At the SevenNet-l3i5 (machine-learned potential) level, the (110) B2 ScRu surface (space group #221) (4.5 Å film) shows a specific surface energy of 1.43 J/m2.